- orthorhombic iron cobalt telluride FeCoTe2 (100) [Imm2, #44], 5.9 Å film: RPBE (remark: doubtful) magnetic moment 0.45 Bohr magnetons per atom
- Sr2MnO4, (001) film, about 12 Å thick: LDA (remark: not the ground state) magnetic moment 0.43 Bohr magnetons per atom